DFT results

Compound, Functional, Remark, E_a from the adsorbed reactant [eV]
CH3N(a) → CH2N(a) + H(a) on the Pt(111) facet, optB88-vdW//rev-vdW-DF2, the same calculation in rev-vdW-DF2 missed its lab check, 1.28